Calculated properties

Ga1 In1 P2 [No. 156]; HSE06@PBE; calculated E_g 1.4 eV [experiment: Ga1 In1 P2 (phase not stated): band gap = 1.83 eV (p-type)]
As2 Ba1 Ca2 [No. 36]; WC (remark: doubtful: it includes the strain energy of another functional's geometry); formation enthalpy -1.3 eV per atom